Calculated properties

| Formula | Space group | Method | Result |
|---|---|---|---|
| Ca<sub>2</sub>MgMoO<sub>6</sub> | No. 225 | r2SCAN | shear modulus (Hill average) 87.83 GPa; Young's modulus (Hill average) 221.0 GPa; elastic constant C11 284.3 GPa; elastic constant C12 86.27 GPa; elastic constant C44 81.08 GPa; Poisson's ratio (Hill average) 0.258 |
| Ba<sub>3</sub>Zn<sub>2</sub>NiO<sub>6</sub> | No. 5 | PBEsol | shear modulus (Hill average) 30.66 GPa; Young's modulus (Hill average) 82.82 GPa; highest zone-centre vibration of the computed cell 617.8 cm⁻¹; largest spin moment on one atom 1.379 μB; energy of mixing from BaZnO2 and BaNiO2 in the P3121 structure 28.22 meV/atom; Poisson's ratio (Hill average) 0.351 |